1. corundum (Al₂O₃), defect pair of a magnesium-for-aluminum substitution and a hydrogen interstitial defect (Mg_Al–Hᵢ), in its lowest form at each charge: HSE06 hybrid DFT (remark: the supercell may bias an open shell's anisotropy; not checked against measurements) change in formation energy per unit tensile biaxial strain in the (001) plane for charge state +2 with the Fermi level at the valence band maximum -100 meV/%, strain derivative of the defect formation energy for uniaxial stress along [100] (tensile strain positive), charge state +2, EF at the VBM, minimum over defect orientations -49 meV/%, upper limit over orientations of the formation energy vs. tensile strain slope, uniaxial stress along [100], charge +2, Fermi energy at the valence band edge -26 meV/%
2. o-HfO₂ (Pca2₁), defect pair of a hafnium vacancy defect and an oxygen vacancy defect (Vac_Hf–Vac_O), in its lowest form at each charge: HSE06 hybrid DFT (remark: the supercell may bias an open shell's anisotropy; not checked against measurements) change in formation energy per unit tensile biaxial strain in the (001) plane for charge state -3 with the Fermi level at the valence band maximum -74 meV/%, strain derivative of the defect formation energy under uniaxial tension along [100], charge state -3, Fermi level at the VBM 33 meV/%